First-principles data

| formula | symmetry | theory | formation energy [eV per atom] |
|---|---|---|---|
| TiMoN2 | P63/mmc, hexagonal | DFT-r2SCAN | -1.05 |
| SrInRuO5 | C2/m, monoclinic | DFT-r2SCAN | -1.87 |
| CuMg2InSe4 | Cm | r²SCAN+rVV10 | -0.96 |
| Cr5CoGa2 | P4/mmm, tetragonal | DFT-r2SCAN | -0.05 |
| TiCF7 | P1, triclinic | r²SCAN+U+rVV10 | -2.80 |
| NiWSiO6 | Pna21, orthorhombic | r²SCAN+U | -2.25 |
| SnNb2Se4 | P-3m1, trigonal | r²SCAN+rVV10 | -0.82 |
| Sm4EuNi3C | P21/m | DFT-r2SCAN | -0.20 |
| HfMoCl8 | P2, monoclinic | r²SCAN+U+rVV10 | -1.56 |
| CaZr5C3 | P21/m, monoclinic | DFT-r2SCAN | -0.68 |
| Ga7C | P21/c, monoclinic | DFT-r2SCAN | 0.06 |
| bismuth monobromide | P-3m1, trigonal | optB86b-vdW | -0.22 |